Formula	Symmetry	System	Theory	Remark	Result	expt.
MnFe$_{2}$TiO$_{6}$	R$\bar{3}$	-	r2SCAN+U	-	formation energy -2.22 eV per atom	-
ordered Zr$_{0.5}$Ti$_{0.5}$O$_{2}$ (010)	P2/c	-	r2SCAN+rVV10	-	ionization potential 8.31 eV	-
Se9S	P3121	-	r2SCAN+rVV10	-	shear modulus 11 GPa; Young's modulus 28 GPa	-
α-SnSe	Pnma	(100) surface	r2SCAN+rVV10	-	surface energy 0.30 J/m²	-
CaNiIn$_{2}$	Cmcm	-	DFT-r2SCAN	-	formation energy -0.44 eV per atom	-
NbV$_{3}$O$_{8}$	Cm	-	Boltzmann equation in r2SCAN+U	without scattering by spins	ratio of the best direction's lattice thermal conductivity to the worst's at 300 K by the Boltzmann equation in r2SCAN+U 1.65; lattice thermal conductivity in its worst direction at 300 K by the Boltzmann equation in r2SCAN+U 5.22 W/(m K); mean lattice thermal conductivity in r2SCAN+U at 300 K 6.48 W/(m K)	-
Cu$_{2}$ScO$_{4}$	C2/c	-	r2SCAN+U	-	net magnetic moment 0.00 μB per atom	-
ordered W$_{0.5}$Mo$_{0.5}$Se$_{0.5}$S$_{1.5}$	P3m1	temperature: 300	r2SCAN+rVV10	-	lattice thermal conductivity in r2SCAN with dispersion forces at 300 K in the best direction 105.9 W/(m K); mean lattice thermal conductivity with one isotope of each element at 300 K by the Boltzmann equation in r2SCAN 86.86 W/(m K); share of the heat-carrying phonons' scattering that is by four-phonon collisions at 300 K by the Boltzmann equation in r2SCAN 2.4 %; free path beyond which half of the heat is carried at 300 K by the Boltzmann equation in r2SCAN 220.4 nm; lattice thermal conductivity along a at 300 K by the Boltzmann equation in r2SCAN 105.85 W/(m K); lattice thermal conductivity along b at 300 K by the Boltzmann equation in r2SCAN 105.85 W/(m K)	-
Nb$_{2}$MnCo$_{2}$NiSb$_{3}$	Imm2	-	DFT-r2SCAN	-	bulk modulus 147 GPa	-
nickel pyrovanadate	C2/m	-	r2SCAN+U	-	shear modulus 49 GPa; Young's modulus 132 GPa	-
TmSiO	R$\bar{3}$m	-	r2SCAN with the gap of HSE06, with independent particles	-	film's extinction coefficient k at 365 nm 1.07; film's refractive index n at 365 nm 3.66	-
LiPd3H4	Pbam	-	DFT-PBEsol	-	bulk modulus 104 GPa	-
Tl2MgSnTe4	I-42m	-	r2SCAN+rVV10	-	density 6.76 g/cm³; energy above competing phases -12 meV/atom; cohesive energy 3.01 eV/atom	-
LiLa$_{2}$O$_{3}$	Immm	-	anisotropic Eliashberg theory in PBEsol	-	superconducting temperature by anisotropic Eliashberg theory 1.1 K	-
cubic spinel zinc indate	-	-	DFT-HSE06	-	computed least direct gap 2.99 eV; density 6.71 g/cm³	-
HfTiCoCu	F$\bar{4}$3m	-	DFT-r2SCAN	-	mean linear thermal expansion at 300 K in the full quasi-harmonic approximation by r2SCAN 8.3 10⁻⁶/K; share of the positive part of the expansion at 300 K that modes with a negative Grüneisen parameter cancel, by r2SCAN 0.00 %; estimated high-temperature thermal pressure coefficient by r2SCAN 3.52 MPa/K	-
MgZnTi2O6	R3	-	DFT-HSE06	-	static dielectric constant 21.6	-
gallium	R$\bar{3}$m	-	DFT-r2SCAN	-	density 6.26 g/cm³; cohesive energy 2.74 eV/atom; states at Fermi level 0.32 per eV per atom	Ga (Cmce): cohesive energy = 277 kJ/mol (heat of sublimation); Ga (face-centred orthorhombic, Cmce): density = 5.91 g/cm³ (293 K)
Ta$_{2}$Mn$_{3}$Si	P6$_{3}$/mmc	-	DFT-r2SCAN	-	formation energy -0.35 eV per atom	-
Ba$_{2}$MoO$_{5}$	I4cm	-	DFT-r2SCAN	-	net magnetic moment 0.00 μB per atom	-
stannite-type Cu$_{2}$HgSiTe$_{4}$ (103)	-	-	DFT-r2SCAN	-	surface energy 0.38 J/m²	-
ZnInF$_{3}$	P6$_{3}$/mmc	-	DFT-r2SCAN	-	net magnetic moment 0.00 μB per atom	-
Ti$_{2}$O$_{2}$N	C2/m	-	r2SCAN, for the best-conducting or the mean polarisation	-	energy of the lowest plasmon for the best-conducting or the mean polarisation 1.93 eV	-
SrBeI$_{4}$	I4$_{1}$/a	-	r2SCAN+rVV10	-	lattice thermal conductivity in its best direction at 300 K by the Boltzmann equation in r2SCAN 0.84 W/(m K)	-
La$_{7}$Te$_{8}$	Fm$\bar{3}$m	-	anisotropic Eliashberg theory in r2SCAN	-	superconducting temperature by anisotropic Eliashberg theory in r2SCAN 0.0 K	-
C14 CaMg$_{2}$	-	-	phonons alone in r2SCAN, at 300 K	-	mean free path of electrons at 300 K in r2SCAN 15.2 nm	-
Fe8NiRh3	P4/mmm	(201) surface	DFT-r2SCAN	-	surface energy 2.42 J/m²	-
La$_{3}$Au$_{3}$Bi$_{4}$	I$\bar{4}$3d	-	r2SCAN+rVV10	-	formation energy -0.95 eV per atom	-
Ca$_{2}$Si$_{5}$N$_{8}$	Cc	-	r2SCAN, quasi-harmonic to first order	-	mean linear thermal expansion at 300 K by r2SCAN 2.6 10⁻⁶/K; mean linear thermal expansion from 300 to 1000 K by r2SCAN 4.1 10⁻⁶/K; mean Grüneisen parameter at 300 K by r2SCAN 0.65; thermal pressure coefficient at 300 K by r2SCAN 1.35 MPa/K	-
Be$_{2}$Si$_{2}$C$_{3}$	P4$_{2}$/nmc	-	DFT-r2SCAN	-	density 2.97 g/cm³; energy above competing phases 133 meV/atom; cohesive energy 5.84 eV/atom	-
Li$_{2}$GeSe$_{3}$	Amm2	-	r2SCAN+rVV10	-	bulk modulus 35 GPa	-
Ge$_{2}$VO$_{6}$	P4$_{2}$/mnm	-	r2SCAN+U	-	bulk modulus 256 GPa	-